First-principles data

With r2SCAN meta-GGA, we obtain for Cu<sub>9</sub>Sc<sub>2</sub>La in R-3m a ΔH<sub>f</sub> of -0.19 eV per atom. With r²SCANh, we obtain for Al<sub>8</sub>In<sub>7</sub>Zn<sub>8</sub>SbO<sub>32</sub> in C2/m a ΔH<sub>f</sub> of -2.22 eV per atom. With HSE06 hybrid DFT, we obtain for Ga<sub>4</sub>C<sub>3</sub> in R-3m a ΔH<sub>f</sub> of 0.49 eV per atom. Calculations on CuZr in P2<sub>1</sub>/m with r²SCAN+rVV10 yield a ΔH<sub>f</sub> of -0.13 eV per atom. With HSE06 hybrid DFT, we obtain for beta-lutetium orthoborate a ΔH<sub>f</sub> of -3.20 eV per atom. With r2SCAN meta-GGA, we obtain for cubic tungstia (non-spin-polarized) a ΔH<sub>f</sub> of -2.27 eV per atom. As measured, WO3 (ReO3 type, Pm-3m) has a formation enthalpy of -843 kJ/mol, or -2.18 eV/atom. With r2SCAN meta-GGA, we obtain for KMg<sub>4</sub>P<sub>3</sub>O<sub>12</sub> in Pnnm a ΔH<sub>f</sub> of -2.82 eV per atom. Calculations on CuZn2InS4 in I-4 with r2SCAN meta-GGA yield a ΔH<sub>f</sub> of -0.81 eV per atom. With r2SCAN meta-GGA, we obtain for NiMn<sub>2</sub> in Immm a ΔH<sub>f</sub> of -0.20 eV per atom. With r2SCAN meta-GGA, we obtain for InZn<sub>3</sub>AgS<sub>5</sub> in P2<sub>1</sub> a ΔH<sub>f</sub> of -0.80 eV per atom. Calculations on Al<sub>2</sub>Ge<sub>2</sub>O<sub>7</sub> in C2/c with HSE06 hybrid DFT yield a ΔH<sub>f</sub> of -2.36 eV per atom. With r2SCAN meta-GGA, we obtain for In32IrS31 in Cm a ΔH<sub>f</sub> of -0.65 eV per atom. With vdW-DF3-opt2, we obtain for AlYC in Cmcm a ΔH<sub>f</sub> of -0.50 eV per atom. Calculations on GaCu<sub>6</sub>Pd<sub>12</sub> in R-3 with r2SCAN meta-GGA yield a ΔH<sub>f</sub> of -0.16 eV per atom. Calculations on Mg3Ta2O8 in C2/c with r2SCAN meta-GGA yield a ΔH<sub>f</sub> of -3.05 eV per atom. Calculations on SmSI in R-3m with optB86b-vdW yield a ΔH<sub>f</sub> of -1.86 eV per atom.